DFT results

Formula & Case & Theory & Lower transverse-mode frequency of nitrogen in the rigid-lattice approximation [cm^-1] & Higher frequency of the two N modes orthogonal to the reaction coordinate in a rigid host [cm^-1] \\
\hline
transition state for diffusion of N into the Si/Ti-terminated C54-TiSi2(131) surface & axes a < b < c, 1.4 N atoms/nm², between its most stable site on the surface and that up to 2.15 Å deep & rev-vdW-DF2 & 341 & 720 \\